r2SCAN with HSE06 band edges predicts that interstitial H in Mg3(BO3)F3 (P63/m) has a (+1/-1) transition level above the valence band of 4.16 eV and a (+1/-1) transition level below the conduction band of 3.43 eV. r2SCAN with HSE06 band edges gives nitrogen incorporated on the selenium sublattice (N_{Se}) in Cu2SrBaSe2F2 (P4mm, no. 99) (crystallographic site 1a located at 0, 0, 0.5) a ZPL of the conduction-band-to-defect transition (initial charge state 0) of 1.46 eV, a relaxation energy E_rel (electron capture, initial charge 0) of 0.55 eV, an average phonon energy for electron capture in charge state 0 of 17 meV, a Huang–Rhys factor S (lower bound, electron capture, q = 0) of 31.6, a classical activation energy for non-radiative electron capture by a centre of charge 0 of 0.37 eV and an emission maximum assuming radiative electron capture by a center of charge 0 of 0.91 eV.